DFT results

## amorphous InGaZnO4, O atom (bonded to 2 In and 1 Ga; 2.86 Å from the defect) at an O vacancy holding one H (charge +1; as H on metal; the missing O was bonded to 2 Ga and 1 Zn; nearest metals Ga at 1.8 Å, Zn at 2.0 Å, Ga at 2.8 Å, In at 2.9 Å and In at 3.4 Å)
r2SCAN results
remark: not checked against measurements; a learned potential made the glass; includes a lasting rearrangement of the glass; without the cell's charged background, about 0.2 eV higher per unit of positive charge; with the core hole its sign may differ
initial-state O 1s binding energy relative to the average for oxygen in the defect-free film: -0.41 eV
initial-state O 1s core-level binding energy shift relative to the same atom in the defect-free structure: 0.09 eV